First-principles data

## second transition state in the aqueous cleavage of the In-O bond of [In(OH)3-OSi(OH)3]⁻ (a cluster model of a silicate of In) by H2O2 (keeping its O-O bond), 3 further explicit waters, etchant at 1 mol/L, a path on which the metal first binds the new group; at this point: 2 H transfers
ωB97M-V/SMD//B3LYP-D4 results
Wiberg bond order between the central In and the leaving O: 0.29

## second transition state in the aqueous cleavage of the In-O bond of In(OH)2(H2O)-OZn(OH)(H2O)2 (a cluster model of an oxide of In, Ga, Zn or Sn, such as IGZO or ITO) by oxalic acid, 3 further explicit waters, etchant at 1 mol/L, a path on which the metal first binds the new group; at this point: In-O forms
ωB97M-V/SMD//B3LYP-D4 results
Wiberg bond order between the central In and the leaving O: 0.46
WBI(In–O, forming): 0.08

## second transition state in the aqueous cleavage of the In-O bond of In(OH)2(H2O)-OGa(OH)2(H2O) (a cluster model of an oxide of In, Ga, Zn or Sn, such as IGZO or ITO) by HF with H3O⁺, 3 further explicit waters, etchant at 1 mol/L, its parts already together, a path on which the metal first binds the new group; at this point: In-O breaks
ωB97M-V/SMD//B3LYP-D4 results
Wiberg bond order between the central In and the leaving O: 0.13

## first transition state in the aqueous cleavage of the In-O bond of In(OH)2(H2O)-OSi(OH)3 (a cluster model of a silicate of In) by H2O2 (keeping its O-O bond), 3 further explicit waters, etchant at 1 mol/L, a path on which the metal first binds the new group; at this point: In-O forms
ωB97M-V/SMD//B3LYP-D4 results
Wiberg bond order between the central In and the leaving O: 0.43
IAO atomic charge at the In centre: 1.59 e
IAO-derived partial atomic charge on the O being displaced: -1.05 e
WBI(In–O, forming): 0.08